Formula & Symmetry & System & Method & Result \\
\hline
anti-Ruddlesden-Popper Ca4P2O & - & +2.25% [001]/[110] shear strain & HSE06@PBE & calculated smallest valence-to-conduction band gap at the same k-point 2.479 eV \\
PtAgCu4 & #8 & - & SCAN & calculated VBM–CBM gap 0.00 eV \\